Simulation summary

r²SCAN+rVV10 gives the point defect Fe<sub>Si</sub> in B2 CoSi (substituted fraction x = 1/16) an energy of substitution of -0.54 eV.
vdW-DF2 gives the (010) CuCdAlS<sub>3</sub> surface (Cm) (film thickness 5.7 Å) an EA of 3.88 eV.
HSE06 predicts that CaIr<sub>4</sub>Zn<sub>8</sub> (I4/mmm) has a density of states within about 0.4 eV of the Fermi energy of 0.274 states/eV per atom, a Hill shear modulus of 62.18 GPa, a Hill-averaged Young's modulus of 160.8 GPa, a C<sub>11</sub> of 240.6 GPa, a C<sub>12</sub> of 42.81 GPa and a C<sub>13</sub> of 81.77 GPa.
LDA gives Co<sub>6</sub>BSn<sub>2</sub> (Fm-3m) a density of states within about 0.4 eV of the Fermi energy of 1.143 states/eV per atom and a maximum local spin moment of 0.000 μ_B.
optB88-vdW gives the neutral point defect v<sub>Pt</sub> (site 3 of 3) in Ca<sub>2</sub>Pt<sub>4</sub>CuGe<sub>3</sub> (P-4m2) (30-atom supercell, referenced to the pure elements) (remark: doubtful: it includes the strain energy of another functional's geometry) a defect formation energy of 0.96 eV.
PBEsol gives Ta<sub>2</sub>Ni<sub>3</sub>Ge (P6<sub>3</sub>/mmc) an atomic volume of 13.0 Å³ per atom.
HSE06 gives the point defect Y<sub>Zr</sub> (next to 4 Hf and 8 Zr) in MgHfZr<sub>6</sub> (P4/mmm) (substituted fraction x = 1/24) a density of states within about 0.4 eV of the Fermi energy of 0.941 states/eV per atom.
HSE06 predicts that the (110) surface of TaPd5Al4 (P4/mmm) (8.4 Å film) (remark: doubtful: it includes the strain energy of another functional's geometry) has a surface energy σ of 1.50 J m⁻².
r²SCAN gives the neutral point defect Rh<sub>Ru</sub> in RuRh<sub>2</sub>Pt (I-4m2) (calculated in a cell of 32 atoms) a density of states within about 0.4 eV of the Fermi energy of 1.216 states/eV per atom.
r²SCAN+rVV10+SOC predicts that the point defect As<sub>Si</sub> (site 4 of 4) in CoPd<sub>3</sub>Si<sub>4</sub> (Pm) (substituted fraction x = 1/16) has a density of states within about 0.4 eV of the Fermi energy of 0.276 states/eV per atom.
HISS predicts that the (001) Nb<sub>2</sub>Sn surface (I4/mmm) (film thickness 13.6 Å) (remark: doubtful: it includes the strain energy of another functional's geometry) has a surface energy σ of 3.55 J m⁻².
SevenNet-l3i5 (machine-learned potential) gives the (110) Pt<sub>4</sub>Au<sub>5</sub> surface (I4/mmm) (film thickness 18.1 Å) a surface energy σ of 1.35 J m⁻².
PET-OMAD-S (machine-learned potential) predicts that the neutral point defect v<sub>Rh</sub> in ScRhIn<sub>5</sub> (P4/mmm) (28-atom supercell, referenced to the pure elements) has a defect formation energy of 1.49 eV.
N12 gives the point defect Cl<sub>O</sub> (next to 1 Ru) in K2NiF4-type Sr<sub>2</sub>RuO<sub>4</sub> (substituted fraction x = 1/20) a density of states within about 0.4 eV of the Fermi energy of 0.500 states/eV per atom.
PBEsol predicts that ordered Sn<sub>0.25</sub>Ge<sub>0.75</sub>Se<sub>0.75</sub>Te<sub>0.25</sub> (Amm2) has an atomic volume of 24.0 Å³ per atom.
WC predicts that the point defect Co<sub>Be</sub> in B3 BeS (substituted fraction x = 1/27) (remark: doubtful: it includes the strain energy of another functional's geometry) has an energy of substitution of 2.38 eV.